We ran DFT (r2SCAN) on La5Sn3N (space group P63/mcm) and found that its La 5d PDOS at E$_{F}$ (states/eV/La atom) is 0.27, its La 4f PDOS at E$_{F}$ (states/eV/La atom) is 0.020, its Sn 5s PDOS at E$_{F}$ (states/eV/Sn atom) is 0.004, its Sn 5p PDOS at E$_{F}$ (states/eV/Sn atom) is 0.20 and its N 2p PDOS at E$_{F}$ (states/eV/N atom) is 0.026. We ran r²SCAN+rVV10 on EuAu$_{3}$(CN)$_{6}$·3H$_{2}$O (space group P6$_{3}$/mcm, #193) and found that its Eu 5d PDOS at E$_{F}$ (states/eV/Eu atom) is 0.033, its Eu 4f PDOS at E$_{F}$ (states/eV/Eu atom) is 5.02, its Au 5d PDOS at E$_{F}$ (states/eV/Au atom) is 0.33, its C 2p PDOS at E$_{F}$ (states/eV/C atom) is 0.032, its O 2p PDOS at E$_{F}$ (states/eV/O atom) is 0.017 and its N 2p PDOS at E$_{F}$ (states/eV/N atom) is 0.014. When Ti$_{4}$AsPN$_{2}$ (space group P$\bar{6}$m2, #187) is calculated with DFT (r2SCAN), the Ti 3d PDOS at E$_{F}$ (states/eV/Ti atom) is 0.46, the As 4s PDOS at E$_{F}$ (states/eV/As atom) is 0.007, the As 4p PDOS at E$_{F}$ (states/eV/As atom) is 0.060, the P 3p PDOS at E$_{F}$ (states/eV/P atom) is 0.047 and the N 2p PDOS at E$_{F}$ (states/eV/N atom) is 0.026. When Cr$_{6}$CN$_{2}$ (space group P$\bar{3}$1m, #162) is calculated with DFT (r2SCAN), the Cr 3d PDOS at E$_{F}$ (states/eV/Cr atom) is 0.49, the C 2p PDOS at E$_{F}$ (states/eV/C atom) is 0.087 and the N 2p PDOS at E$_{F}$ (states/eV/N atom) is 0.061. We ran DFT (r2SCAN) on CaMg2Ga2 (space group I4/mmm) and found that its Ca 3d PDOS at E$_{F}$ (states/eV/Ca atom) is 0.42, its Ga 4s PDOS at E$_{F}$ (states/eV/Ga atom) is 0.027 and its Ga 4p PDOS at E$_{F}$ (states/eV/Ga atom) is 0.82. When GaZnEu$_{2}$ (space group Fm$\bar{3}$m, #225) is calculated with DFT (r2SCAN), the Eu 5d PDOS at E$_{F}$ (states/eV/Eu atom) is 0.45, the Eu 4f PDOS at E$_{F}$ (states/eV/Eu atom) is 0.45, the Zn 3d PDOS at E$_{F}$ (states/eV/Zn atom) is 0.007, the Ga 4s PDOS at E$_{F}$ (states/eV/Ga atom) is 0.032 and the Ga 4p PDOS at E$_{F}$ (states/eV/Ga atom) is 0.85. When InMg$_{8}$ (space group I4/mmm, #139) is calculated with DFT (r2SCAN), the In 5s PDOS at E$_{F}$ (states/eV/In atom) is 0.043 and the In 5p PDOS at E$_{F}$ (states/eV/In atom) is 0.45. We ran DFT (r2SCAN) on Rh$_{8}$Ca$_{3}$B$_{6}$ (space group Fmmm, #69) and found that its Ca 3d PDOS at E$_{F}$ (states/eV/Ca atom) is 0.12, its Rh 4d PDOS at E$_{F}$ (states/eV/Rh atom) is 0.28 and its B 2p PDOS at E$_{F}$ (states/eV/B atom) is 0.23.